DFT results

formula & space group & case & functional & remark & result \\
\hline
gaseous Si(vinyl)Cl3⁺ & - & doublet, cation of: trichloro(vinyl)silane & ωB97X-D3(BJ) & - & lowest Hirshfeld spin population on one Cl atom 0.00; highest Hirshfeld spin population on one Cl atom 0.14 \\
rutile TiO2 & - & Cu at the Ti position, charge -1, spin 1, about D2h symmetry, nucleus: Ti with 6 O at 1.92 to 2.04 Å, 3.52 Å from the atom with the most spin, mean of 4 alike & DD-PBE0 on HSE06 geometries & hardly checked against measurements for such a metal & isotropic ⁴⁷Ti hyperfine coupling a -0.75 MHz; axial ⁴⁷Ti hyperfine coupling b (A∥ = a + 2b) -0.22 MHz \\
4H-SiC & - & defect pair of a missing Si atom and F at an interstitial site, 4H polytype, charge -2, spin 1/2, on the quasi-cubic site of Si, about Cs symmetry, nucleus: C with 4 Si at 1.87 to 1.90 Å, 2.94 Å from the atom with the most spin, mean of 2 alike & DD-PBE0 on HSE06 geometries & - & isotropic ¹³C hyperfine coupling a 5.60 MHz; axial ¹³C hyperfine coupling b (A∥ = a + 2b) 1.49 MHz; net spin on the atom (in its Voronoi cell) 0.010 electrons \\
Si–C cleavage reaction of Si(CH2SiH3)(OH)2-CH2SiH3 (a cluster modeling SiC or SiCO) with HF in water & - & dissociative mechanism, 3 additional explicit waters, etchant concentration 1 mol/L & LC-ωPBE-D3(BJ)/SMD//B3LYP-D4 & this method missed its lab check; no saddle was found, so a constrained structure stands in for it & Gibbs energy of the third transition state relative to the separated reactants (Si-F forms and 3 H transfers, 25 °C) 139.6 kJ/mol \\
gaseous Hf(NEtMe)3 & - & name: tris(ethylmethylamido)hafnium & B2GP-PLYP-D3(BJ)//ωB97X-D3(BJ) & not checked against measurements & vertical ionization energy 5.22 eV; adiabatic ionization energy (the cation is rearranged) 4.74 eV \\
prereaction complex for the ligand exchange ZrCl4(g) + SiH3N(CH3)2(g) → Zr(N(CH3)2)Cl3(g) + SiH3Cl(g) & - & spin singlet & ωB97X-D3(BJ) & - & Zr-Cl distance (bond that the reaction breaks) 2.36 Å; Zr-Cl Mayer bond order (bond that the reaction breaks) 0.99; Si-N distance (bond that the reaction breaks) 1.80 Å; Si-N Mayer bond order (bond that the reaction breaks) 0.83; Zr-N distance (bond that the reaction forms) 2.44 Å; Zr-N Mayer bond order (bond that the reaction forms) 0.32 \\
gas-phase reaction WF2Cl4 → WFCl4 + F & - & - & a collision-limit estimate on CCSD(T)//PBE0-D3(BJ) & not checked against measurements & log10 of an upper bound on the high-pressure rate constant in s⁻¹ (200 °C) -23.3; log10 of an upper bound on the high-pressure rate constant in s⁻¹ (300 °C) -16.0; log10 of an upper bound on the high-pressure rate constant in s⁻¹ (400 °C) -11.0 \\
underdense amorphous InGaZnO4 of density 5.53 g/cm³ & - & O atom (bonded to 1 In and 3 Zn at 1.99 to 2.15 Å), quenched structure 5, no defects & LAK on r2SCAN geometries & such values missed their lab check; a learned potential made the glass & quadrupole coupling C_Q of ¹⁷O -2.19 MHz \\
β-Ga2O3 & - & S at the O position, O site (3 × Ga, 1.84–1.94 Å), q = +2 & r2SCAN & such values missed their lab check & initial-state O 1s binding-energy shift from the perfect crystal (one atom 3.0 Å from the defect's centre, the highest in value of 3 sorts there) 0.95 eV; initial-state O 1s binding-energy shift from the perfect crystal (one atom 3.1 Å from the defect's centre) 0.72 eV; initial-state O 1s binding-energy shift from the perfect crystal (one atom 3.2 Å from the defect's centre) 0.80 eV; initial-state O 1s binding-energy shift from the perfect crystal (one atom 4.3 Å from the defect's centre) 1.03 eV \\
La_Hf substitutional defect in the TaC(001)/m-HfO2(001)/TaC(001) heterostructure & - & distance to the outermost electrode plane 2.6 Å, interface 1, neighbours: 1 C, 5 O, sheet density 7.5×10¹³ cm⁻² & r2SCAN & one site in one model; includes another atom's leaving its site & number of Bader electrons that the electrode gains from the defect -0.29; length of the La atom's shortest bond, to O 2.23 Å; Bader charge of the La atom 1.94 e \\
CuAuSn & I4/mmm & - & RPBE & not checked against measurements & squared Drude plasma energy (along a) 54.8 eV²; squared Drude plasma energy (along c) 36.2 eV² \\
D022 Al3Hf & - & r2SCAN-relaxed structure & PBEsol + Boltzmann transport with a constant mean free path & not checked against measurements & transverse orbital magnetoresistance Δρ/ρ (averaged over three axes, with field times mean free path at 100 T nm) 0.61 %; transverse orbital magnetoresistance Δρ/ρ (averaged over three axes, with field times mean free path at 1000 T nm) 24 %; longitudinal orbital magnetoresistance Δρ/ρ (averaged over three axes, with field times mean free path at 100 T nm) 0.27 %; longitudinal orbital magnetoresistance Δρ/ρ (averaged over three axes, with field times mean free path at 1000 T nm) 9.5 % \\